Calculated properties

r2SCAN+rVV10 predicts that the reaction In(CH3)3(g) → In(CH3)2* + CH3* (dissociative adsorption; In(CH3)2 goes to the As atom and CH3 to the In atom) at two bonded surface atoms (bare In and bare As) on clean InAs (110) facet (1.57 nm² cell) has a length of the new In-As bond in the product of 2.61 Å and a length of the new C-In bond in the product of 2.17 Å.